RbNaYCl5 (C2/c) / r2SCAN+rVV10 / volume 30.9 Å³/atom
ordered Zr0.5Ti0.5Ni (P21/m, #11) / r²SCAN / states at the Fermi level per eV per atom of its element (Zr 4d) 0.68 / states at the Fermi level per eV per atom of its element (Ti 3d) 0.75 / states at the Fermi level per eV per atom of its element (Ni 3d) 0.24